DFT results

clean (111) surface of iridium, surface Ir atom (bonded to 9 Ir, and to O of the adsorbate; 0.1 Å above the adsorbate-free surface's top heavy atom; one of 2 alike) beside the adsorbed product of the step OMe* → H2C=O* + H* (earlier: OMe is adsorbed alone), areal coverage of 0.98 per square nanometer by PBEsol ΔSCF on r²SCAN+rVV10 geometries (remark: the product may have lower forms) => Ir 4f7/2 core-level binding energy (CLBE, Fermi-level reference, aligned to one measured peak) 60.60 eV, binding energy offset of the iridium 4f7/2 photoemission peak from the substrate's own peak -0.21 eV